Calculated properties

At the vdW-DF-C09 level, Mn at the Ti position (Mn_Ti) in orthorhombic LaO₃Ti (1 in 8) (remark: doubtful: the cells may be in different spin or electronic states, so their differences needn't come from the stated change) shows a density of states within about 0.4 eV of the Fermi energy of 0.431 states/eV per atom.
According to GGA-PBEsol, the neutral Fe vacancy (V_Fe) (site 4 of 4) in Fe₁₅Si (space group No. 221) (32-atom cell) has a density of states within about 0.4 eV of the Fermi energy of 1.001 states/eV per atom, a spin polarisation of the electronic states near the Fermi level of 20.17 %, a total spin magnetic moment of the cell of 58.55 μB and a maximum spin magnetic moment on a single atom of 2.423 μB.
At the r2SCAN+rVV10 level, ZnNi2Se4 (space group I41/amd) shows a density of states within about 0.4 eV of the Fermi energy of 0.608 states/eV per atom.
At the r²SCAN level, Al₆FeSi₂ (space group No. 189) shows a density of states within about 0.4 eV of the Fermi energy of 0.347 states/eV per atom.
According to LDA, Ga at the Mn position (Ga_Mn) in CuMnTe₃Y (space group No. 63) (1 in 6) has a density of states within about 0.4 eV of the Fermi energy of 0.253 states/eV per atom, a spin polarisation of the electronic states near the Fermi level of 34.31 %, a total spin magnetic moment of the cell of 23.88 μB and a maximum spin magnetic moment on a single atom of 4.469 μB.
According to HSE, the neutral O vacancy (V_O) (site 1 of 4) in GeIn₃O₆ (space group No. 36) (40-atom cell) has a density of states within about 0.4 eV of the Fermi energy of 0.057 states/eV per atom.
At the HSE12s level, InPd₃ (space group No. 221) shows a density of states within about 0.4 eV of the Fermi energy of 0.472 states/eV per atom.
At the GGA-PBEsol level, Ge at the Sn position (Ge_Sn) in hexagonal Mn₃Sn (space group No. 194) (1 in 6) shows a density of states within about 0.4 eV of the Fermi energy of 1.253 states/eV per atom, a spin polarisation of the electronic states near the Fermi level of 32.18 %, a total spin magnetic moment of the cell of 29.34 μB and a maximum spin magnetic moment on a single atom of 1.724 μB.
At the GGA-PBEsol level, the neutral O vacancy (V_O) (site 2 of 4) in Ir₂O₈RuW (space group No. 35) (24-atom cell) shows a density of states within about 0.4 eV of the Fermi energy of 0.477 states/eV per atom.
At the HISS level, Ge substituting for C in Nb2C (space group Pnma) (1 in 8) shows a density of states within about 0.4 eV of the Fermi energy of 0.243 states/eV per atom.
At the r2SCAN+SOC level, Bi substituting for Te in Cu3NiTe4 (space group P-43m) (1 in 16) shows a density of states within about 0.4 eV of the Fermi energy of 0.710 states/eV per atom.
According to optB88-vdW, In at the Al position (In_Al) in Al₂Mg₃Pt₃ (space group No. 193) (1 in 8) has a density of states within about 0.4 eV of the Fermi energy of 0.356 states/eV per atom.
According to OFR2, IrPtScZn (space group No. 216) has a density of states within about 0.4 eV of the Fermi energy of 0.369 states/eV per atom.
At the HSE level, Au₈Ga₂Sb (space group No. 12) (remark: doubtful: the k-mesh, or the interpolation on it, may be too coarse) shows a density of states within about 0.4 eV of the Fermi energy of 0.267 states/eV per atom.
At the r2SCAN+D3(BJ) level, Ga at the Si position (Ga_Si) (site 4 of 7) in C₇GeSi₇Sn (space group No. 156) (1 in 21) shows a density of states within about 0.4 eV of the Fermi energy of 0.065 states/eV per atom.
At the GGA-PBEsol level, Ir at the Co position (Ir_Co) (14-fold site) in Co₃Hf₂Zr (space group No. 123) (1 in 12) shows a density of states within about 0.4 eV of the Fermi energy of 0.942 states/eV per atom, a spin polarisation of the electronic states near the Fermi level of -3.99 %, a total spin magnetic moment of the cell of 6.98 μB and a maximum spin magnetic moment on a single atom of 0.961 μB.